{"formula": "triclinic C13H12N2O2", "sg": "P-1, no. 2", "case": "at 2 GPa", "xc": "PET-OMat-S+D3(BJ) (machine-learned potential)", "frequency of the lowest Γ-point optical mode (negative values denote imaginary frequencies) [1/cm]": 69.16}
{"formula": "tetragonal Mn2Pt3Ni5", "sg": "P4/mmm, no. 123", "xc": "MACE-MPA-0 (machine-learned potential)", "frequency of the lowest Γ-point optical mode (negative values denote imaginary frequencies) [1/cm]": 47.24}
{"formula": "orthorhombic B4N3P", "sg": "Amm2, no. 38", "xc": "GFN1-xTB (tight binding)", "frequency of the lowest Γ-point optical mode (negative values denote imaginary frequencies) [1/cm]": 278.4}
{"formula": "cubic Ni2CoSn", "sg": "F-43m, no. 216", "xc": "PET-OMat-S (machine-learned potential)", "frequency of the lowest Γ-point optical mode (negative values denote imaginary frequencies) [1/cm]": 157.1}
{"formula": "cubic V7Cu", "sg": "Im-3m, no. 229", "xc": "DFT (PBEsol)", "frequency of the lowest Γ-point optical mode (negative values denote imaginary frequencies) [1/cm]": 130.6}
{"formula": "tetragonal ordered NbCoSi0.5Ge0.5", "sg": "P-4m2, no. 115", "xc": "MACE-MPA-0 (machine-learned potential)", "frequency of the lowest Γ-point optical mode (negative values denote imaginary frequencies) [1/cm]": 139.6}
{"formula": "rhombohedral RbRhSe2", "sg": "R-3m, no. 166", "xc": "PET-OMat-S (machine-learned potential)", "frequency of the lowest Γ-point optical mode (negative values denote imaginary frequencies) [1/cm]": 66.35}
{"formula": "tetragonal WPt4", "sg": "I4/m, no. 87", "xc": "PET-OMAD-S (machine-learned potential)", "frequency of the lowest Γ-point optical mode (negative values denote imaginary frequencies) [1/cm]": 111.9}
{"formula": "orthorhombic PtHg4Cu3", "sg": "Pmmm, no. 47", "xc": "PET-OMAD-S (machine-learned potential)", "frequency of the lowest Γ-point optical mode (negative values denote imaginary frequencies) [1/cm]": 22.62}
{"formula": "TaW4V4", "sg": "I4/mmm", "xc": "DFT (PBEsol)", "frequency of the lowest Γ-point optical mode (negative values denote imaginary frequencies) [1/cm]": 110.4}
{"formula": "Li2N2C2SO", "sg": "Pm", "xc": "rev-vdW-DF2", "frequency of the lowest Γ-point optical mode (negative values denote imaginary frequencies) [1/cm]": 80.84}
{"formula": "rhombohedral Na3NO3Se", "sg": "R3c, no. 161", "xc": "MACE-MPA-0 (machine-learned potential)", "frequency of the lowest Γ-point optical mode (negative values denote imaginary frequencies) [1/cm]": 19.31}
{"formula": "Cs2CdGeTe4", "sg": "I-42m", "xc": "MACE-MPA-0 (machine-learned potential)", "frequency of the lowest Γ-point optical mode (negative values denote imaginary frequencies) [1/cm]": 25.94}
{"formula": "monoclinic Sc6Se5", "sg": "C2/m, no. 12", "xc": "DFT (r2SCAN)", "frequency of the lowest Γ-point optical mode (negative values denote imaginary frequencies) [1/cm]": 72.44}
{"formula": "monoclinic C10H4Br4N2", "sg": "Cc, no. 9", "case": "at 2 GPa", "xc": "r2SCAN+D3(BJ)", "frequency of the lowest Γ-point optical mode (negative values denote imaginary frequencies) [1/cm]": 41.34}
{"formula": "KZnInCl6", "sg": "P312", "xc": "DFT (r2SCAN)", "frequency of the lowest Γ-point optical mode (negative values denote imaginary frequencies) [1/cm]": 64.94}